Simulation summary

Hf3Rh (Fm-3m), on the lattice of Nb3Rh by HISS -> computed band gap E_g 0.00 eV
ordered Ga0.5Al0.5As0.75Sb0.25 (Fmm2) by HSE06 -> computed band gap E_g 1.34 eV